Within harmonic transition-state theory on RPBE//rev-vdW-DF2, the surface reaction MoHO2Br_ads → MoO2Br_ads + H_ads on single-crystal Mo(110) is found to have a log10 of the forward rate constant in s⁻¹ at 200 °C of 9.1, a log10 of the forward rate constant in s⁻¹ at 300 °C of 9.8, a log10 of the forward rate constant in s⁻¹ at 400 °C of 10.3 and a base-10 logarithm of the per-site reverse rate constant in s⁻¹ at 300 °C and unit coverages of 7.3. Within harmonic transition-state theory on optB88-vdW//rev-vdW-DF2, the reaction Ru(dmbd)(CO)3* → Ru(dmbd)(CO)2* + CO* on Ru(0001) precovered with 10.1 H per nm² (1.59 nm² cell, dmbd: 2,3-dimethylbutadiene) (remark: the same calculation in rev-vdW-DF2 missed its lab check on clean surfaces' barriers; the search may have missed a lower arrangement of the layer; may be too fast, as any rise to the separated fragments isn't counted) is found to have a log10 of the forward rate constant in s⁻¹ at 200 °C of 11.0, a log10 of the forward rate constant in s⁻¹ at 300 °C of 11.4, a log10 of the forward rate constant in s⁻¹ at 400 °C of 11.7 and a log10 of the reactive sticking coefficient at 300 °C, neglecting site blocking by the layer of 0.0. the surface reaction CH3C(C)OH_ads → CH3C(C)O_ads + H_ads on single-crystal Rh(111) was studied in harmonic transition-state theory on RPBE//rev-vdW-DF2, where its log10 of the forward rate constant in s⁻¹ at 200 °C equals 9.7, its log10 of the forward rate constant in s⁻¹ at 300 °C equals 10.4, its log10 of the forward rate constant in s⁻¹ at 400 °C equals 10.9 and its base-10 logarithm of the per-site reverse rate constant in s⁻¹ at 300 °C and unit coverages equals 11.6. Within harmonic transition-state theory on RPBE//rev-vdW-DF2, CH3CH2OH(ads) → CH3CHOH(ads) + H(ads) on Ir(111) at a F precoverage of 11.6 nm⁻² (1.03 nm² of surface per periodic cell) is found to have a log10 of the forward rate constant in s⁻¹ at 200 °C of 6.3, a log10 of the forward rate constant in s⁻¹ at 300 °C of 7.5, a log10 of the forward rate constant in s⁻¹ at 400 °C of 8.3 and a base-10 logarithm of the per-site reverse rate constant in s⁻¹ at 300 °C and unit coverages of 8.7.